Calculated properties

We ran GAM on Hg4ZnSeTe4 in R3m (-1% uniaxial strain along [0001]) and found that its uniaxial stress, positive in tension is -0.452 GPa.
When Ta2W3Nb2 in #166 is calculated with HSE06, the computed band gap is 0.00 eV.
We ran LDA on NiGe in F-43m and found that its formation energy is 0.30 eV/atom.
We ran SevenNet-0 (machine-learned potential) on Hf3Cu in P4/mmm and found that its shear modulus (Hill average) is 21.19 GPa, its Young's modulus (Hill average) is 60.23 GPa, its Poisson's ratio (Hill average) is 0.421, its longitudinal speed of sound in a polycrystal is 3.522 km/s, its transverse speed of sound in a polycrystal is 1.300 km/s and its elastic Debye temperature is 162.3 K.
We ran vdW-DF2 on YZrTiNi9 in #160 (+2% biaxial (0001) strain at constant perpendicular cell length) and found that its density of states within about 0.4 eV of the Fermi level is 1.147 states/eV per atom.
When Cs2InCl5 in #123 is calculated with HSE06+BSE, the binding energy of the lowest direct exciton is 1.354 eV and the refractive index at 589 nm with excitons is 1.790.
We ran r2SCAN on Ta5WFe4 in #123 (under an applied pressure of 3 GPa) and found that its magnetic moment is 0.40 μB/atom.
We ran PBEsol on MnPd4 in #2 (+0.5% strain applied along the [010] axis) and found that its volume is 14.4 Å³/atom.